Simulation summary

rhombohedral AgLi2B2 (space group R-3m, #166) by r²SCAN => density of B p states at the Fermi level 0.091 per eV per atom of any kind
AlB2-type YB2 by r²SCAN => density of B p states at the Fermi level 0.095 per eV per atom of any kind